Relaxed structures from a DFT study of CH3CHCH2 adsorbed on Si-terminated IrSi(011) (axes b < a < c) precovered with 5.1 Cl per nm²

They can include metastable forms and reference structures, such as a clean host or a free molecule. Learned potentials proposed many of the starting structures, and made any amorphous part.

A slab (C3Cl8H6Ir48Si48), relaxed in rev-vdW-DF2 with the first 48 atoms held:
113
Lattice="13.176 0 0 -5.5698 11.9409 0 0 0 25" pbc="T T F"
Si 6.923 2.416 6
Si -0.296 2.818 6
Si 2.237 5.401 6
Si 8.194 5.803 6
Si -2.449 8.386 6
Si 3.507 8.788 6
Si 6.04 11.371 6
Si -1.179 11.774 6
Ir 0.398 0.6 6.788
Ir 4.62 2.107 6.788
Ir 8.888 3.585 6.788
Ir -0.066 5.092 6.788
Ir 4.201 6.571 6.788
Ir 8.423 8.078 6.788
Ir -0.485 9.556 6.788
Ir 3.737 11.063 6.788
Ir 6.696 0.194 7.05
Ir 10.963 1.672 7.05
Ir 2.009 3.179 7.05
Ir 6.277 4.657 7.05
Ir -2.677 6.164 7.05
Ir 1.59 7.643 7.05
Ir 5.812 9.15 7.05
Ir -3.096 10.628 7.05
Si 2.703 0.961 7.837
Si 8.66 1.364 7.837
Si 11.193 3.947 7.837
Si 3.973 4.349 7.837
Si 6.506 6.932 7.837
Si -0.713 7.334 7.837
Si 1.82 9.917 7.837
Si 7.777 10.319 7.837
Si 12.434 0.724 8.916
Si 5.215 1.126 8.916
Si 7.747 3.709 8.916
Si 0.528 4.111 8.916
Si 3.061 6.694 8.916
Si 9.018 7.096 8.916
Si -1.625 9.68 8.916
Si 4.331 10.082 8.916
Ir 10.131 0.415 9.704
Ir 1.222 1.894 9.704
Ir 5.444 3.401 9.704
Ir 9.712 4.879 9.704
Ir 0.758 6.386 9.704
Ir 5.025 7.864 9.704
Ir -3.929 9.371 9.704
Ir 0.339 10.849 9.704
Ir 7.507 1.501 9.88
Ir -1.376 2.96 9.882
Ir 2.856 4.531 9.948
Ir 7.128 5.955 9.882
Ir -1.86 7.475 9.89
Ir 2.422 8.926 9.881
Ir 6.636 10.462 9.887
Ir -2.261 11.92 9.947
Si 3.502 2.286 10.7
Si 9.498 2.646 10.705
Si -1.21 5.256 10.716
Si 4.861 5.641 10.724
Si 7.313 8.239 10.704
Si 0.093 8.634 10.719
Si 2.61 11.231 10.7
Si -4.549 11.597 10.739
Si 0.093 2.08 11.917
Si 6.081 2.488 11.925
Si 8.611 5.065 11.922
Si 1.323 5.429 11.893
Si 3.888 7.99 11.896
Si -3.281 8.451 11.877
Si -0.733 11.041 11.889
Si 5.199 11.439 11.912
Ir 1.53 7.778 12.437
Ir 5.915 9.181 12.447
Ir 6.859 0.257 12.513
Ir 10.942 1.831 12.487
Ir 2.127 3.203 12.481
Ir 6.256 4.841 12.498
Ir -2.539 6.242 12.521
Ir -3.067 10.754 12.604
Ir 4.155 1.291 12.688
Ir 8.342 2.824 12.719
Ir -0.571 4.273 12.728
Ir 7.979 7.282 12.723
Ir 3.286 10.223 12.676
Ir 7.458 11.766 12.719
Ir 3.526 5.74 12.755
Ir -0.99 8.815 12.855
Si 9.064 0.587 13.572
Si 1.82 1.029 13.586
Si 4.377 3.56 13.579
Si 10.308 3.985 13.597
Si -0.336 6.559 13.611
Si 5.701 6.975 13.573
Si 8.048 9.55 13.587
Si 1.045 9.961 13.603
Cl -2.212 9.8 14.729
C 3.521 6.507 14.775
H 2.851 7.379 14.802
H 3.042 5.663 15.298
C 4.899 6.884 15.296
Cl 9.37 0.509 15.618
Cl 1.68 1.192 15.645
Cl 4.688 3.348 15.63
Cl 10.135 4.188 15.65
Cl 0.006 6.396 15.653
H 4.575 9.004 15.72
Cl 7.895 9.673 15.657
Cl 1.126 10.028 15.674
H 5.372 6.006 15.771
C 4.874 8.08 16.24
H 5.854 8.249 16.702
H 4.141 7.897 17.043

A slab (C3Cl8H6Ir48Si48), relaxed in rev-vdW-DF2 with the first 48 atoms held:
113
Lattice="13.176 0 0 -5.5698 11.9409 0 0 0 25" pbc="T T F"
Si 6.923 2.416 6
Si -0.296 2.818 6
Si 2.237 5.401 6
Si 8.194 5.803 6
Si -2.449 8.386 6
Si 3.507 8.788 6
Si 6.04 11.371 6
Si -1.179 11.774 6
Ir 0.398 0.6 6.788
Ir 4.62 2.107 6.788
Ir 8.888 3.585 6.788
Ir -0.066 5.092 6.788
Ir 4.201 6.571 6.788
Ir 8.423 8.078 6.788
Ir -0.485 9.556 6.788
Ir 3.737 11.063 6.788
Ir 6.696 0.194 7.05
Ir 10.963 1.672 7.05
Ir 2.009 3.179 7.05
Ir 6.277 4.657 7.05
Ir -2.677 6.164 7.05
Ir 1.59 7.643 7.05
Ir 5.812 9.15 7.05
Ir -3.096 10.628 7.05
Si 2.703 0.961 7.837
Si 8.66 1.364 7.837
Si 11.193 3.947 7.837
Si 3.973 4.349 7.837
Si 6.506 6.932 7.837
Si -0.713 7.334 7.837
Si 1.82 9.917 7.837
Si 7.777 10.319 7.837
Si 12.434 0.724 8.916
Si 5.215 1.126 8.916
Si 7.747 3.709 8.916
Si 0.528 4.111 8.916
Si 3.061 6.694 8.916
Si 9.018 7.096 8.916
Si -1.625 9.68 8.916
Si 4.331 10.082 8.916
Ir 10.131 0.415 9.704
Ir 1.222 1.894 9.704
Ir 5.444 3.401 9.704
Ir 9.712 4.879 9.704
Ir 0.758 6.386 9.704
Ir 5.025 7.864 9.704
Ir -3.929 9.371 9.704
Ir 0.339 10.849 9.704
Ir 7.514 1.508 9.894
Ir 11.794 2.958 9.886
Ir 7.123 5.96 9.948
Ir -1.865 7.469 9.88
Ir 2.43 8.932 9.879
Ir 6.624 10.463 9.885
Ir -2.254 11.918 9.877
Ir 2.871 4.533 9.952
Si 3.511 2.261 10.694
Si 9.478 2.655 10.724
Si -1.201 5.259 10.702
Si 7.3 8.267 10.712
Si 0.117 8.624 10.701
Si 2.602 11.23 10.718
Si -4.546 11.594 10.703
Si 4.857 5.652 10.771
Si 0.07 2.047 11.912
Si 6.069 2.467 11.887
Si 8.635 5.059 11.887
Si 1.349 5.445 11.885
Si 3.916 8.021 11.904
Si -3.273 8.47 11.919
Si -0.745 11.041 11.925
Si 5.173 11.423 11.919
Ir 2.098 3.19 12.429
Ir 6.852 0.266 12.532
Ir 10.917 1.815 12.467
Ir -2.526 6.236 12.511
Ir 1.558 7.794 12.456
Ir 5.945 9.195 12.508
Ir -3.096 10.803 12.488
Ir 6.295 4.794 12.582
Ir 4.148 1.3 12.715
Ir -0.544 4.264 12.693
Ir 7.989 7.263 12.689
Ir -1.019 8.803 12.728
Ir 3.264 10.229 12.71
Ir 7.441 11.747 12.694
Ir 8.371 2.837 12.841
Ir 3.54 5.75 12.779
Si 9.065 0.579 13.614
Si 1.809 0.987 13.572
Si 4.204 3.539 13.626
Si 10.395 3.987 13.616
Si -0.329 6.568 13.565
Si 5.72 7.006 13.567
Si 8.184 9.553 13.562
Si 0.965 9.957 13.583
Cl 7.162 3.858 14.721
C 3.556 6.599 14.781
H 2.936 7.507 14.777
H 3.025 5.79 15.307
C 4.95 6.907 15.298
Cl 1.558 1.124 15.621
Cl -0.007 6.488 15.612
Cl 8.469 9.434 15.616
Cl 0.846 10.107 15.648
Cl 9.401 0.425 15.654
Cl 4.158 3.412 15.706
Cl 10.458 4.097 15.681
H 4.682 9.032 15.713
H 5.388 6.007 15.765
C 5.024 8.116 16.222
H 6.05 8.29 16.573
H 4.377 7.96 17.101

A slab (C3Cl8H6Ir48Si48), relaxed in rev-vdW-DF2 with the first 48 atoms held:
113
Lattice="13.176 0 0 -5.5698 11.9409 0 0 0 25" pbc="T T F"
Si 6.923 2.416 6
Si -0.296 2.818 6
Si 2.237 5.401 6
Si 8.194 5.803 6
Si -2.449 8.386 6
Si 3.507 8.788 6
Si 6.04 11.371 6
Si -1.179 11.774 6
Ir 0.398 0.6 6.788
Ir 4.62 2.107 6.788
Ir 8.888 3.585 6.788
Ir -0.066 5.092 6.788
Ir 4.201 6.571 6.788
Ir 8.423 8.078 6.788
Ir -0.485 9.556 6.788
Ir 3.737 11.063 6.788
Ir 6.696 0.194 7.05
Ir 10.963 1.672 7.05
Ir 2.009 3.179 7.05
Ir 6.277 4.657 7.05
Ir -2.677 6.164 7.05
Ir 1.59 7.643 7.05
Ir 5.812 9.15 7.05
Ir -3.096 10.628 7.05
Si 2.703 0.961 7.837
Si 8.66 1.364 7.837
Si 11.193 3.947 7.837
Si 3.973 4.349 7.837
Si 6.506 6.932 7.837
Si -0.713 7.334 7.837
Si 1.82 9.917 7.837
Si 7.777 10.319 7.837
Si 12.434 0.724 8.916
Si 5.215 1.126 8.916
Si 7.747 3.709 8.916
Si 0.528 4.111 8.916
Si 3.061 6.694 8.916
Si 9.018 7.096 8.916
Si -1.625 9.68 8.916
Si 4.331 10.082 8.916
Ir 10.131 0.415 9.704
Ir 1.222 1.894 9.704
Ir 5.444 3.401 9.704
Ir 9.712 4.879 9.704
Ir 0.758 6.386 9.704
Ir 5.025 7.864 9.704
Ir -3.929 9.371 9.704
Ir 0.339 10.849 9.704
Ir 7.51 1.504 9.881
Ir -1.364 2.979 9.905
Ir 2.821 4.48 9.941
Ir 7.121 5.944 9.872
Ir -1.865 7.466 9.884
Ir 2.433 8.933 9.886
Ir 6.624 10.458 9.881
Ir -2.256 11.92 9.876
Si 3.501 2.272 10.718
Si 9.532 2.623 10.723
Si -1.148 5.235 10.727
Si 4.827 5.633 10.696
Si 7.302 8.243 10.705
Si 0.141 8.609 10.698
Si 2.626 11.228 10.705
Si -4.569 11.613 10.702
Si 0.12 2.144 11.922
Si 6.094 2.504 11.901
Si 8.623 5.077 11.895
Si 3.923 8.068 11.927
Si -3.289 8.442 11.908
Si -0.75 11.073 11.91
Si 5.209 11.487 11.927
Si 1.347 5.455 11.955
Ir -2.491 6.217 12.445
Ir -3.095 10.785 12.437
Ir 6.858 0.283 12.485
Ir 6.288 4.848 12.474
Ir 1.576 7.799 12.504
Ir 5.962 9.239 12.484
Ir 10.962 1.854 12.568
Ir 4.164 1.333 12.715
Ir 8.358 2.833 12.705
Ir 2.094 3.292 12.739
Ir 3.667 5.821 12.693
Ir 7.963 7.275 12.706
Ir -1.018 8.826 12.688
Ir 3.283 10.273 12.718
Ir 7.489 11.806 12.736
Ir -0.58 4.295 13.022
Si 9.06 0.615 13.594
Si 1.898 0.927 13.605
Si 4.447 3.612 13.565
Si 10.248 4.05 13.645
Si -0.339 6.657 13.634
Si 5.647 6.991 13.566
Si 8.175 9.567 13.564
Si 0.973 9.975 13.565
H 0.031 2.248 14.709
C 1.577 3.724 14.799
C 0.15 3.327 14.898
H 1.741 4.789 15.024
H 2.242 3.122 15.433
Cl 9.515 4.517 15.543
Cl 4.885 3.502 15.593
Cl 5.45 7.184 15.617
Cl 8.417 9.407 15.611
Cl 0.783 10.307 15.599
Cl 9.306 0.594 15.652
Cl 2.182 0.66 15.66
Cl -0.33 7.021 15.684
C -0.546 3.628 16.21
H 11.682 3.082 16.291
H -0.728 4.689 16.4
H 0.12 3.255 17.011

A slab (C3Cl8H6Ir48Si48), relaxed in rev-vdW-DF2 with the first 48 atoms held:
113
Lattice="13.176 0 0 -5.5698 11.9409 0 0 0 25" pbc="T T F"
Si 6.923 2.416 6
Si -0.296 2.818 6
Si 2.237 5.401 6
Si 8.194 5.803 6
Si -2.449 8.386 6
Si 3.507 8.788 6
Si 6.04 11.371 6
Si -1.179 11.774 6
Ir 0.398 0.6 6.788
Ir 4.62 2.107 6.788
Ir 8.888 3.585 6.788
Ir -0.066 5.092 6.788
Ir 4.201 6.571 6.788
Ir 8.423 8.078 6.788
Ir -0.485 9.556 6.788
Ir 3.737 11.063 6.788
Ir 6.696 0.194 7.05
Ir 10.963 1.672 7.05
Ir 2.009 3.179 7.05
Ir 6.277 4.657 7.05
Ir -2.677 6.164 7.05
Ir 1.59 7.643 7.05
Ir 5.812 9.15 7.05
Ir -3.096 10.628 7.05
Si 2.703 0.961 7.837
Si 8.66 1.364 7.837
Si 11.193 3.947 7.837
Si 3.973 4.349 7.837
Si 6.506 6.932 7.837
Si -0.713 7.334 7.837
Si 1.82 9.917 7.837
Si 7.777 10.319 7.837
Si 12.434 0.724 8.916
Si 5.215 1.126 8.916
Si 7.747 3.709 8.916
Si 0.528 4.111 8.916
Si 3.061 6.694 8.916
Si 9.018 7.096 8.916
Si -1.625 9.68 8.916
Si 4.331 10.082 8.916
Ir 10.131 0.415 9.704
Ir 1.222 1.894 9.704
Ir 5.444 3.401 9.704
Ir 9.712 4.879 9.704
Ir 0.758 6.386 9.704
Ir 5.025 7.864 9.704
Ir -3.929 9.371 9.704
Ir 0.339 10.849 9.704
Ir 7.521 1.507 9.886
Ir 2.823 4.489 9.885
Ir 7.12 5.954 9.882
Ir -1.861 7.472 9.935
Ir 2.438 8.936 9.875
Ir 6.633 10.461 9.896
Ir -2.261 11.917 9.889
Ir -1.373 2.973 9.954
Si 3.496 2.279 10.709
Si 9.518 2.646 10.737
Si -1.196 5.279 10.735
Si 4.825 5.63 10.709
Si 7.292 8.244 10.735
Si 0.152 8.615 10.699
Si 2.628 11.219 10.709
Si -4.582 11.615 10.737
Si 0.161 2.116 11.892
Si 6.094 2.517 11.906
Si 8.644 5.09 11.9
Si 1.417 5.488 11.918
Si 3.963 8.082 11.922
Si -3.293 8.476 11.904
Si -0.776 11.04 11.91
Si 5.21 11.441 11.881
Ir 6.82 0.266 12.443
Ir 2.182 3.273 12.524
Ir 6.304 4.848 12.499
Ir 1.618 7.83 12.48
Ir -3.107 10.806 12.479
Ir 11.004 1.798 12.607
Ir 5.975 9.256 12.553
Ir 4.182 1.319 12.702
Ir 8.354 2.83 12.719
Ir -0.526 4.308 12.713
Ir 3.692 5.832 12.725
Ir -2.59 6.283 12.668
Ir -1.013 8.795 12.695
Ir 3.281 10.287 12.743
Ir 7.956 7.311 12.754
Ir 7.525 11.826 12.864
Si 8.934 0.615 13.603
Si 1.938 1.036 13.625
Si 4.406 3.615 13.58
Si 10.322 3.982 13.609
Si -0.254 6.589 13.563
Si 5.654 6.994 13.603
Si 8.206 9.59 13.628
Si 0.955 9.969 13.566
Cl 11.838 0.851 14.744
C 9.98 6.181 14.777
H 8.902 6.435 14.835
C 10.18 4.763 15.329
H -2.642 6.963 15.312
Cl 4.725 3.539 15.626
Cl 0.132 6.497 15.61
Cl 0.717 10.138 15.615
Cl 8.743 0.726 15.669
Cl 1.993 1.158 15.689
Cl 5.498 7.182 15.662
Cl 8.54 9.457 15.673
H 8.11 4.301 15.841
H -1.989 4.691 15.779
C 9.106 4.319 16.314
H 9.312 3.315 16.707
H 9.062 5.02 17.164
